{"formula": "a-InGaZnO (In:Ga:Zn = 2:1:1)", "case": "Ga atom (bonded to 4 O at 1.81 to 1.95 Å) (the lower in coupling of 2 such), defect-free, quenched sample 8", "xc": "r2SCAN with semicore states", "remark": "such values missed their lab check; a learned potential made the glass", "⁷¹Ga quadrupolar coupling constant C_Q [MHz]": 16.4}
{"formula": "unsupported 6-cation-layer (001) slab cleaved from ferroelectric o-HfO₂ (Pca21)", "case": "polar axis c, with 2 HF taken up on each face per 26 Å² cell, faces named by its polarization as cut", "xc": "r2SCAN+rVV10", "remark": "not checked against measurements; the film left that phase as it relaxed, and what it became depends on the search; sensitive to the arrangement of H; the k-mesh can miss a band edge", "electron affinity (positive polarization face) [eV]": 1.71}
{"formula": "AlH(EtCp) adsorbed on Al/Ru-terminated RuAl(110)", "xc": "rev-vdW-DF2", "remark": "an adsorbate's ring lies on the surface, and has nearly left its metal; some starts fell apart, so it may be short-lived", "Bader charge on the adsorbate (net) [e]": 0.20, "ΔΦ_ads at an area of 1.01 nm² per adsorbate [eV]": -0.95, "harmonic ν_max of the adsorbate [1/cm]": 3075}
{"formula": "H + Al(C₂H₅)₃ → H₂ + Al(C₂H₄)(C₂H₅)₂ (abstraction, gas phase)", "xc": "ωB97X-D3(BJ)", "ΔrS(298 K, 1 bar) [J/(mol K)]": 11.0, "change in zero-point energy on reaction [kJ mol⁻¹]": -5.5}
{"formula": "interstitial C near the interface of SiO2 on the polar faces of 4H-SiC (model 3)", "case": "0.6 Å into the amorphous SiO2 from interface 2, the C face, (000-1), of 4H-SiC against SiO2, bonded to 1 C + 1 O at charge +2, bonded to 1 C + 1 H + 1 O + 1 Si at charge -2, Fermi level at the VBM of 4H-SiC, against graphite", "xc": "DFT-HSE06", "remark": "one site in one model; includes a wider rearrangement of the stack; not checked against measurements", "formation energy for a defect charge of +2 [eV]": 0.57, "formation energy for a defect charge of +1 [eV]": 1.55, "formation energy for a defect charge of 0 [eV]": 1.87}
{"formula": "Al₅Mo", "sg": "R3̄c", "case": "rearranged configuration of C initially on the Mo site", "xc": "PBEsol + defect scattering theory", "remark": "not checked against measurements; a host atom left its site as it relaxed; another form has nearly the same energy", "orientationally averaged specific residual resistivity (dilute limit) [μΩ cm per at.%]": 78.0}
{"formula": "the reaction MoOCl4* → MoCl4* + O* on Si-terminated tetragonal MoSi2(112) precovered with 7.3 H per nm²", "case": "1.24 nm² cell", "xc": "harmonic transition-state theory on r2SCAN+rVV10//rev-vdW-DF2", "remark": "the same calculation in rev-vdW-DF2 missed its lab check on clean surfaces' barriers; the layer rearranges into a higher form than its reference, and a lower one may exist; the barrier may be too high, as the path starts above the reactants' lowest state; the surface itself rearranges; may be too fast, as any rise to the separated fragments isn't counted", "log10 of the forward rate coefficient in s⁻¹ at 200 °C": 1.3, "log10 of the forward rate coefficient in s⁻¹ at 300 °C": 3.2, "log10 of the forward rate coefficient in s⁻¹ at 400 °C": 4.5}
{"formula": "α-cristobalite SiO₂(101) surface with 4.9 single silanol groups per nm²", "case": "C atom (in C4H12NO3Si; bonded to H, N, O and C) of the adsorbed product of the step O-SiH2(NEt2)* + O3 → O-SiH2(NEtCHMe-OOOH)* (earlier: SiH2(NEt2)2 binds at O-H and loses NEt2 as HNEt2), coverage 0.61 per nm²", "xc": "PBEsol ΔSCF on r2SCAN+rVV10 geometries", "remark": "its lab check passed, but had no case like this; the product may have lower forms", "C 1s core ionization energy (relative to the vacuum level of the surface with no adsorbate, calibrated using one experimental peak) [eV]": 293.01}